rVV10 predicts that GeCSi6 (Pm) has a theoretical band-gap energy of 0.00 eV. r²SCAN+SOC gives cubic Rb2NaCdF6 (#225) a ΔH_f of -2.55 eV atom⁻¹. GGA-PBEsol predicts that monoclinic SrN3Br (#11) (on the lattice of SrN3Cl) has a lowest q = 0 optical phonon frequency ν_opt (minus sign if imaginary) of 82.82 cm⁻¹, an average high-frequency dielectric constant of 3.713 and an orientationally averaged refractive index in the long-wavelength limit of 1.927. r²SCAN gives VW2CN2 (C2) (at 15 GPa) a volume of 9.4 Å³ per atom. TM gives cubic IrRh3In4 (#229) an electronic density of states near the Fermi level (within about 0.4 eV) of 0.470 states/eV per atom and an enthalpy of mixing ΔH_mix from the Pm-3m end members RhIn and IrIn of -5.747 meV atom⁻¹. optB88-vdW gives tetragonal Rb2CaMgSb2 (#115) a theoretical lowest direct bandgap of 1.175 eV. r²SCAN0 gives tetragonal CuAuZnGeS4 (#82) a theoretical band-gap energy of 2.58 eV. r²SCAN gives tetragonal AgMg2GaTe4 (#121) a mass density of 4.739 g/cm3, an avg. NN distance r_NN of 2.699 angstrom, an a of 6.435 angstrom, a unit cell dimension c of 12.47 angstrom and a Mg-site bond length averaged over the 4 nearest neighbours of 2.789 angstrom. r²SCAN predicts that cubic NiPd3Si8 (#221) has a ΔH_f of -0.19 eV atom⁻¹. HSE06 predicts that cubic MnCo2Al (#225) (remark: doubtful: the average over energy may be far from the value at the Fermi level itself, and can even change the other way) has an electronic density of states near the Fermi level (within about 0.2 eV) of 0.429 states/eV per atom. PET-OMat-S (machine-learned potential) predicts that hexagonal Li2AgAs (#194) has a bulk modulus B of 46 GPa. HSE06 gives tetragonal Na2GeMoN4 (#82) (+1.6% uniaxial strain along [001], other dimensions held) a theoretical lowest direct bandgap of 3.044 eV. GGA-PBEsol predicts that tetragonal MgAgZn2 (#139) has a θ_D from elastic constants of 268.9 K. WC gives chalcopyrite-type zinc silicon diphosphide a theoretical lowest direct bandgap of 1.168 eV. Experiment gives it a smallest direct gap of 2.96 eV (chalcopyrite, 298 K, at Gamma). r²SCAN gives wurtzite cadmium(II) selenide (#186) (at 0.5 GPa) a volumetric change of -0.939 %. LAK predicts that cubic PtPdSi (#216) has an electronic density of states near the Fermi level (within about 0.2 eV) of 0.450 states/eV per atom and an average band velocity magnitude at E_F of 6.872 10⁵ m/s.